{"formula": "MgPt2Si2", "sg": "C2/m", "case": "neutral C interstitial, 30-atom cell", "xc": "r2SCAN", "density of states within about 0.4 eV of the Fermi level [states/eV per atom]": 0.251}
{"formula": "α-Sn", "xc": "BLYP", "density of states within about 0.4 eV of the Fermi level [states/eV per atom]": 0.165}
{"formula": "Co1 Mn2 Ni9", "sg": "P4/mmm", "case": "Mo substitutional on Mn, 1 of 8 replaced", "xc": "r2SCAN", "density of states within about 0.4 eV of the Fermi level [states/eV per atom]": 0.758, "spin polarisation near the Fermi level [%]": -46.40, "net spin moment of the cell [μB]": 58.24, "largest spin moment on one atom [μB]": 3.712}
{"formula": "Ir4 Ni5", "sg": "I4/mmm", "xc": "LDA", "density of states within about 0.4 eV of the Fermi level [states/eV per atom]": 1.496}
{"formula": "W3SnS4Se4", "sg": "Pm", "case": "P substituting for S (site 1 of 4), 1 in 8", "xc": "r2SCAN", "density of states within about 0.4 eV of the Fermi level [states/eV per atom]": 0.300}
{"formula": "δ-Pd₂Al₃", "case": "Be substitutional on Pd, 1 of 18 replaced", "xc": "MVS", "density of states within about 0.4 eV of the Fermi level [states/eV per atom]": 0.218}
{"formula": "TiB", "sg": "Pnma", "case": "Pb substituting for Ti, 12.5% Pb", "xc": "r2SCAN", "density of states within about 0.4 eV of the Fermi level [states/eV per atom]": 0.458}
{"formula": "Al4 Fe2 Sc1", "sg": "I4/mmm", "case": "Zn substitutional on Al, 1 of 16 replaced", "xc": "HSE06", "density of states within about 0.4 eV of the Fermi level [states/eV per atom]": 0.373, "spin polarisation near the Fermi level [%]": -17.78, "net spin moment of the cell [μB]": 20.47, "largest spin moment on one atom [μB]": 2.894}
{"formula": "Al1 C1 Co2 Fe1", "sg": "P2/m", "case": "Mn substitutional on Fe, 1 of 6 replaced", "xc": "PBEsol", "density of states within about 0.4 eV of the Fermi level [states/eV per atom]": 0.799, "spin polarisation near the Fermi level [%]": -18.12, "net spin moment of the cell [μB]": 6.77, "largest spin moment on one atom [μB]": 1.347}
{"formula": "Co1 Fe1 Zr4", "sg": "I422", "xc": "r2SCAN", "density of states within about 0.4 eV of the Fermi level [states/eV per atom]": 0.936}
{"formula": "Ag1 Ti1 Zn6", "sg": "P4/mmm", "xc": "HSEsol", "density of states within about 0.4 eV of the Fermi level [states/eV per atom]": 0.273}
{"formula": "Ni2 Rh1 Si3", "sg": "P4/mmm", "xc": "WC", "density of states within about 0.4 eV of the Fermi level [states/eV per atom]": 0.484}
{"formula": "Ga2 Mg1 Ru1 Sc4", "sg": "R3̄m", "xc": "PBEsol", "density of states within about 0.4 eV of the Fermi level [states/eV per atom]": 0.468}
{"formula": "V6MoAl", "sg": "Pm-3", "case": "neutral Al vacancy, 32-atom cell", "xc": "HSE06", "density of states within about 0.4 eV of the Fermi level [states/eV per atom]": 0.835}
{"formula": "Ba1 Pd2 Sr1 Zn2", "sg": "C2/m", "xc": "PBEsol", "density of states within about 0.4 eV of the Fermi level [states/eV per atom]": 0.427}
{"formula": "Ni2 Sb1 Te3", "sg": "P3̄m1", "case": "Ga substitutional on Ni (next to 6 Te), 1 of 12 replaced", "xc": "OFR2", "density of states within about 0.4 eV of the Fermi level [states/eV per atom]": 0.514}
{"formula": "Co2 Ge2 Hf1", "sg": "Fmmm", "xc": "N12", "density of states within about 0.4 eV of the Fermi level [states/eV per atom]": 0.657}
{"formula": "Nb1 Ti2 Zn1", "sg": "P4/mmm", "case": "neutral Zn-on-Ti antisite, calculated in a cell of 32 atoms", "xc": "r²SCAN+D3(BJ)", "density of states within about 0.4 eV of the Fermi level [states/eV per atom]": 0.944}
{"formula": "TaIrCo6", "sg": "P4/mmm", "xc": "PBEsol", "density of states within about 0.4 eV of the Fermi level [states/eV per atom]": 1.380, "spin polarisation near the Fermi level [%]": 3.07, "largest spin moment on one atom [μB]": 0.920}
{"formula": "Al11 Cu5", "sg": "P4mm", "case": "Cd substitutional on Al (site 7 of 7), dopant: Cd, 9.09%", "xc": "HSE06", "density of states within about 0.4 eV of the Fermi level [states/eV per atom]": 0.285}
{"formula": "Ca1 Mg2 Pd9", "sg": "P4/mmm", "case": "neutral Ca-on-Pd antisite (site 2 of 4), calculated in a cell of 24 atoms", "xc": "vdW-DF-cx", "density of states within about 0.4 eV of the Fermi level [states/eV per atom]": 0.661}
{"formula": "Nb14 Pt1 V1", "sg": "P4/mmm", "case": "neutral missing Nb atom (site 4 of 5), calculated in a cell of 32 atoms", "xc": "v2-sregTM", "density of states within about 0.4 eV of the Fermi level [states/eV per atom]": 1.056}
{"formula": "Ba4 Ga1 O1", "sg": "Pmn2₁", "case": "neutral missing Ba atom (13-fold site), calculated in a cell of 24 atoms", "xc": "optPBE-vdW", "remark": "doubtful: a label or description may not fit the structure that was computed", "density of states within about 0.4 eV of the Fermi level [states/eV per atom]": 0.995}
{"formula": "N3 Ta2 W1", "sg": "P6̄m2", "case": "neutral missing N atom (next to 3 Ta and 3 W), calculated in a cell of 24 atoms", "xc": "r2SCAN", "density of states within about 0.4 eV of the Fermi level [states/eV per atom]": 0.233}